an adatom of Ni on free-standing monolayer WSe2 (2H) under 2% biaxial compression | DFT-HSE06 (remark: such sites, shapes and spins missed their lab check) | height of the Ni atom above the sheet's outer atomic plane (charge 0): 0.99 Å | Bader charge of the Ni atom (charge 0): 0.13 e